First-principles data

compound	symmetry	functional	electron mass (along b) [m_e]	electron mass (along a) [m_e]	electron mass (normal to the ab plane) [m_e]
Rb<sub>3</sub>Ho<sub>2</sub>TmTe<sub>6</sub>	C2/m	r²SCAN+rVV10	0.41	0.41	0.71